HSE06 on r²SCAN geometries predicts that an O atom (neighbours Ga at 1.81 Å (which has 3 O), Zn at 1.96 Å (4 O), In at 2.07 Å (5 O); 2.7 Å from the defect) at an O vacancy (charge +1; the missing O was bonded to 2 In, 1 Ga and 1 Zn; nearest metals Zn at 1.7 Å, Ga at 1.9 Å, In at 2.3 Å, In at 2.7 Å and Zn at 3.8 Å) in underdense amorphous InGaZnO4 of density 5.53 g/cm³ (remark: not checked against measurements; a learned potential made the glass; this form is never the stable one in HSE06) has an A_iso(¹⁷O) of -28.0 MHz, a principal ¹⁷O hyperfine coupling constant of smallest magnitude of -14.6 MHz, an intermediate-magnitude principal value of the ¹⁷O hyperfine tensor of -14.8 MHz and a largest-magnitude principal value of the ¹⁷O hyperfine tensor of -54.7 MHz.